First-principles data

BaTl2(0001) surface [#194], outermost layer Tl, subsurface Tl and, on the other side, outermost layer Ba, subsurface Tl by DFT-r2SCAN → mean surface energy 0.58 J/m², mean tensile surface stress averaged over directions 0.1 N/m
Ni3Cu(10-10) surface [#187], outermost layer 2 Ni, subsurface NiCu and, on the other side, outermost layer NiCu, subsurface 2 Ni by DFT-r2SCAN → mean surface energy 2.07 J/m², mean tensile surface stress averaged over directions 1.5 N/m
V6CoGa [Pm-3], (100) surface, ending in V2Ga over V and, on the other side, ending in V over V2Co by DFT-r2SCAN → mean surface energy 2.67 J/m², mean tensile surface stress averaged over directions 3.2 N/m
Ca5Ga3 [I4/mcm], (001) surface, ending in Ga over 2 Ca and, on the other side, ending in 2 Ca over CaGa2 by DFT-r2SCAN → mean surface energy 0.69 J/m², mean tensile surface stress averaged over directions -0.8 N/m
ordered CdSn0.5Ge0.5As2(101) surface [#82], outermost layer half a plane of Cd, subsurface As by r²SCAN+rVV10 → mean surface energy 0.82 J/m², mean tensile surface stress averaged over directions 0.6 N/m
Hf6PtAl2(10-10) surface [#189], outermost layer half a plane of Hf, subsurface Al, Hf and Hf and, on the other side, outermost layer half a plane of Hf, subsurface Hf2Pt by DFT-r2SCAN → mean surface energy 2.09 J/m², mean tensile surface stress averaged over directions 2.2 N/m
YAgZrS4(001) surface [#74], outermost layer Zr2S4, subsurface Ag and, on the other side, outermost layer Ag, subsurface 2 S by DFT-r2SCAN → mean surface energy 0.63 J/m², filled surface states above valence top 0.38 eV, mean tensile surface stress averaged over directions -0.2 N/m
L21 SmAu2In(100) surface, outermost layer SmIn, subsurface 2 Au and, on the other side, outermost layer 2 Au, subsurface SmIn by DFT-r2SCAN → mean surface energy 1.16 J/m², mean tensile surface stress averaged over directions 1.2 N/m
LaSi5(001) surface [#12], outermost layer La, subsurface Si and, on the other side, outermost layer Si, subsurface Si and Si by DFT-r2SCAN → mean surface energy 0.94 J/m², mean tensile surface stress averaged over directions 0.3 N/m
BaZnGe(10-11) surface [#194], outermost layer Ba, subsurface Zn and, on the other side, outermost layer Zn, subsurface Ge by DFT-r2SCAN → mean surface energy 0.80 J/m², mean tensile surface stress averaged over directions 0.3 N/m
ordered CuAlSe0.5S1.5(001) surface [#5], outermost layer S, subsurface Al and, on the other side, outermost layer Cu, subsurface Se by DFT-r2SCAN → mean surface energy 0.56 J/m², empty surface states below conduction bottom 0.10 eV, mean tensile surface stress averaged over directions 0.1 N/m
AuTaTe5(041) surface [#63], outermost layer Te (out of AuTe2), subsurface Te (out of TaTe), Te, Au, Te, Te, Ta (out of TaTe) and AuTe2 and, on the other side, outermost layer Te (out of TaTe), subsurface Te, Te, Te, Ta (out of TaTe), AuTe (out of AuTe2) and TaTe by r²SCAN+rVV10 → mean surface energy 0.25 J/m², mean tensile surface stress averaged over directions 0.1 N/m
La2IrIn8(100) surface [#123], outermost layer 5 In, subsurface La2IrIn3 and, on the other side, outermost layer La2IrIn3, subsurface 5 In by DFT-r2SCAN → mean surface energy 0.90 J/m², mean tensile surface stress averaged over directions 1.3 N/m
ordered Sc0.25Ga0.75N(11-1) surface [#8], outermost layer Ga2N2, subsurface ScGaN2 and, on the other side, outermost layer ScGaN2, subsurface Ga2N2 by DFT-r2SCAN → mean surface energy 1.56 J/m², filled surface states above valence top 0.33 eV, empty surface states below conduction bottom 0.34 eV, mean tensile surface stress averaged over directions -0.4 N/m
Y4Ni3Pt [Pm], (001) surface, ending in Y over Ni, Ni, Y, Y and Ni and, on the other side, ending in Y over Pt by DFT-r2SCAN → mean surface energy 1.44 J/m², mean tensile surface stress averaged over directions 1.8 N/m
LaPt2Cu3 [Cmmm], (010) surface, ending in LaCu over Cu and, on the other side, ending in Cu over 2 Pt by DFT-r2SCAN → mean surface energy 1.63 J/m², mean tensile surface stress averaged over directions 1.3 N/m
Zr3PdPt2In2Ga(011) surface [#38], outermost layer ZrIn, subsurface Pd and, on the other side, outermost layer In, subsurface Pt by DFT-r2SCAN → mean surface energy 1.60 J/m², mean tensile surface stress averaged over directions 2.6 N/m
BiRu2O7(011) surface [#24], outermost layer half a plane of O, subsurface O, pattern: 1 of 2 that end so by DFT-r2SCAN → mean surface energy 0.64 J/m², mean tensile surface stress averaged over directions 0.8 N/m
ZnFeIrO6(0001) surface [#163], outermost layer 3 O, subsurface FeIr and, on the other side, outermost layer Zn, subsurface 3 O by DFT-r2SCAN → mean surface energy 0.80 J/m², mean tensile surface stress averaged over directions -1.7 N/m
Sr4Hf3SnO12 [P-1], (100) surface, ending in 2 O over O and Sr2HfSn and, on the other side, ending in 2 O over O and Sr2Hf2 by DFT-r2SCAN → mean surface energy 1.45 J/m², filled surface states above valence top 0.44 eV, empty surface states below conduction bottom 1.38 eV, mean tensile surface stress averaged over directions 1.3 N/m
HfZr2NiIr2Ga3(011) surface [#38], outermost layer Ga, subsurface ZrNiGa, Ga, Ir and Hf and, on the other side, outermost layer Ir, subsurface Zr by DFT-r2SCAN → mean surface energy 2.18 J/m², mean tensile surface stress averaged over directions 0.2 N/m
Ba7Al13(10-10) surface [#164], outermost layer Ba (out of Ba3Al), subsurface 2 Al and, on the other side, outermost layer Ba2Al (out of Ba3Al), subsurface 2 Al by DFT-r2SCAN → mean surface energy 0.68 J/m², mean tensile surface stress averaged over directions 0.5 N/m
Fe4Ga(101) surface [#87], outermost layer half a plane of Fe, subsurface Fe, Fe and Ga and, on the other side, outermost layer half a plane of Fe, subsurface Fe and Ga by DFT-r2SCAN → mean surface energy 2.30 J/m², mean tensile surface stress averaged over directions 0.7 N/m
U4Tc7Si6 [Im-3m], (110) surface, ending in half a plane of Tc over 2 Si and, on the other side, ending in half a plane of Tc over U2TcSi2 by DFT-r2SCAN → mean surface energy 2.20 J/m², mean tensile surface stress averaged over directions 1.1 N/m